Crystal, Symmetry, Functional, Remark, Result
MgCdSn2O6, R3, MACE-MPA-0 (machine-learned potential), -, atomic volume 12.5 Å3/atom
Te2O2SeS, Pm, r2SCAN+D3(BJ), doubtful, m_e* 0.27 m₀